| Crystal | Space group | Case | Method | Hole conductivity effective mass (directional harmonic mean) [m₀] | E<sub>strain</sub> [meV atom⁻¹] | Longitudinal stress in uniaxial tension (+) or compression (−) [GPa] |
|---|---|---|---|---|---|---|
| ordered NaLiMg<sub>0.5</sub>Zn<sub>0.5</sub>Te<sub>2</sub> | Cm | +3.6% [010] uniaxial strain, lateral dimensions fixed | PBEsol | 0.501 | 5.337 | 1.733 |